Computed values

r²SCAN+U+rVV10 run on CoICl (space group Pna21) finished: dNN(Co–Cl) = 2.29 Å, dNN(Co–I) = 2.60 Å